| Compound | Space group | System | Method | Bulk modulus B0 [GPa] | lab value |
|---|---|---|---|---|---|
| monoclinic Zr3GeO8 | P2/m | in the unit cell of Sn3GeO8 | MACE-MPA-0 (machine-learned potential) | 234 | - |
| cubic mercury telluride | F-43m | - | revPBE+D3(BJ) | 41 | bulk modulus 47.59 GPa |